Computed values

- RbMn(CN)3 [P21/c]: DFT-r2SCAN electron effective mass at 13° from the normal to the ab plane 1.9 m_e, electron m* (∥ b) 2.3 m_e, electron effective mass at 13° from the a axis 2.9 m_e
- CuNi3O4 [Cmmm]: r²SCAN+U electron m* (∥ c) 1.4 m_e, electron m* (∥ b) 3.1 m_e, effective electron mass in the a direction 9.7 m_e